Computed values

We ran r²SCAN on Sr$_2$Ga in #12 and found that its V/N is 40 Å³ per atom.
When LaPtAlO6 in P312 is calculated with r²SCAN, the V/N is 13 Å³ per atom.
When Ti$_2$Pd$_2$Cu$_3$ in #12 is calculated with r²SCAN, the V/N is 14 Å³ per atom.
We ran r2SCAN+U on SrLaMnFeO$_6$ in #8 and found that its V/N is 12 Å³ per atom.
When GdAg$_2$FeO$_4$ in #164 is calculated with r2SCAN+U, the V/N is 15 Å³ per atom.
When PaCBr in #12 is calculated with r2SCAN+rVV10, the V/N is 22 Å³ per atom.
We ran r2SCAN+rVV10 on RbCaZnI$_5$ in #15 and found that its V/N is 42 Å³ per atom.
We ran r²SCAN on HfPt$_2$Zn in #59 and found that its V/N is 16 Å³ per atom.
When CaCo2AsP in I4mm is calculated with r²SCAN, the V/N is 15 Å³ per atom.
When Pd$_5$PtAu$_2$ in #55 is calculated with r²SCAN, the V/N is 16 Å³ per atom.
We ran r²SCAN on La$_2$NiZn$_5$ in #63 and found that its V/N is 20 Å³ per atom.
We ran r²SCAN on ScRhPdZn in #216 and found that its V/N is 15 Å³ per atom.
When LaY$_5$In$_6$ in #71 is calculated with r²SCAN, the V/N is 27 Å³ per atom.
We ran r²SCAN on Sr2GaTiS5 in Cmc21 and found that its V/N is 22 Å³ per atom.
We ran r2SCAN+U on Tl$_3$CuF$_6$ in #139 and found that its V/N is 17 Å³ per atom.
We ran r²SCAN on Y$_2$Co$_2$IrB$_6$ in #65 and found that its V/N is 11 Å³ per atom.